Simulation summary

MgN4Si2Zn (space group Pc) by optB88-vdW → theoretical band gap 3.4 eV